{"formula": "MgCu2SiS4", "sg": "Pmn21", "case": "As substituting for Si, 1 in 4", "xc": "DFT-PBEsol", "substitution energy [eV]": 2.59}
{"formula": "La6RhCo", "sg": "R-3", "case": "Ni at the Rh position (NiRh), 1 out of 4", "xc": "DFT (r2SCAN)", "substitution energy [eV]": 1.28}
{"formula": "IrCo3Ag3Cu", "sg": "P-4m2", "case": "Zn at the Ir position (ZnIr), 1 out of 4", "xc": "DFT (r2SCAN)", "remark": "doubtful: it includes the strain energy of another functional's geometry", "substitution energy [eV]": -1.07}
{"formula": "TiSn3S8", "sg": "P-3m1", "case": "N at the S position (NS) (site 3 of 4), 1 out of 24", "xc": "r2SCAN+D3(BJ)", "remark": "doubtful", "substitution energy [eV]": 2.76}
{"formula": "Mg2Pb5S5Se2", "sg": "Cm", "case": "Te substituting for S (site 5 of 5), 1 in 15", "xc": "TM", "remark": "doubtful: it includes the strain energy of another functional's geometry", "substitution energy [eV]": 0.91}
{"formula": "AgAlS2", "sg": "P3m1", "case": "Sb at the Al position (SbAl), 1 out of 9", "xc": "r2SCAN+rVV10", "substitution energy [eV]": 3.09}
{"formula": "Fe3Co3Ni", "sg": "P1", "case": "Cu at the Co position (CuCo) (next to 4 Co, 6 Fe and 4 Ni), 1 out of 12", "xc": "DFT (r2SCAN)", "remark": "doubtful: it includes the strain energy of another functional's geometry", "substitution energy [eV]": 0.54}
{"formula": "NaCl-type InAs", "case": "Se at the As position (SeAs), 1 out of 16", "xc": "DFT-PBEsol", "substitution energy [eV]": -1.08}